{"formula": "CrTaO4", "sg": "Cmmm", "case": "on the lattice of CrVO4", "xc": "PBE", "average DOS within approximately ±0.2 eV of the Fermi level [states/eV per atom]": 0.191, "spin polarisation near the Fermi level [%]": 70.40, "largest single-site spin moment (m_max) [Bohr magnetons]": 2.626}